compound; system; theory; remark; quadrupole coupling C_Q of ¹⁷O [MHz]
a-InGaZnO4 at a low density of 5.24 g/cm³; "O atom (bonded to 1 In, 1 Ga and 1 Zn; 2.90 Å from the defect) at interstitial H (charge -1; as H on metal; nearest metals Zn at 1.6 Å, Zn at 1.7 Å, In at 3.3 Å, Zn at 3.4 Å and Zn at 3.4 Å)"; HSE06 on r2SCAN geometries; "such values missed their lab check; a learned potential made the glass; usually not the lowest form at this charge"; 5.53